Computed values

YBiHgO4 (space group C2/m, monoclinic) by HSE06 → theoretical energy band gap 3.07 eV
AgMnI4 (space group I-4, tetragonal) by HSE06 → theoretical band gap in one spin channel 4.09 eV
Sc3NSe (space group Cmcm, orthorhombic) by r²SCAN → C_abs/V of a small sphere in water (400–700 nm) 22 μm²/μm³, C_abs/V of a small sphere in water (700–1350 nm) 8.1 μm²/μm³
C15H12ClNO5 (space group P-1, triclinic) by r2SCAN+rVV10 → zz component of the N electric-field-gradient tensor in its principal axis system -2.40 ×10²¹ V/m², EFG asymmetry (N) 0.02, absolute value of the nuclear quadrupole coupling constant of nitrogen 1.19 MHz, highest nuclear quadrupole resonance frequency of nitrogen 0.897 MHz, zz component of the Cl electric-field-gradient tensor in its principal axis system 37.0 ×10²¹ V/m², EFG asymmetry (Cl) 0.21
BaAg2GeF8 (space group P2/m) by r²SCAN → average volume per atom 15.3 Å³/atom
Mg3Au4Sn (space group Im-3m, cubic) by r²SCAN → N_5d(E_F) of Au in states/(eV·Au atom) 0.060, N_5s(E_F) of Sn in states/(eV·Sn atom) 0.13, N_5p(E_F) of Sn in states/(eV·Sn atom) 0.37
AuRh2S4 (space group Fd-3m, cubic) by r²SCAN → absorptive part of the interband relative permittivity at 3 eV 14, absorptive part of the interband relative permittivity at 5 eV 7.9
BaNiSi (space group P2_13, cubic) by r²SCAN → N_5d(E_F) of Ba in states/(eV·Ba atom) 0.19, N_3d(E_F) of Ni in states/(eV·Ni atom) 0.19, N_3p(E_F) of Si in states/(eV·Si atom) 0.24